First-principles data

| compound | case | functional | remark | initial-state oxygen 1s core-electron binding energy minus its mean value in the film without defects [eV] | initial-state O 1s core-level binding energy shift relative to the same atom in the defect-free structure [eV] |
|---|---|---|---|---|---|
| a-InGaZnO (In:Ga:Zn = 3:1:2) | O atom (bonded to 1 In, 1 Ga and 2 Zn; 3.43 Å from the defect) at an O vacancy holding one H (charge +1; as H on metal; the missing O was bonded to 3 In and 1 Ga; nearest metals Ga at 1.9 Å, In at 2.2 Å, In at 2.3 Å, In at 2.7 Å and Zn at 3.0 Å) | r²SCAN | not checked against measurements; a learned potential made the glass; without the cell's charged background, about 0.2 eV higher per unit of positive charge; with the core hole its sign may differ | -0.22 | -0.03 |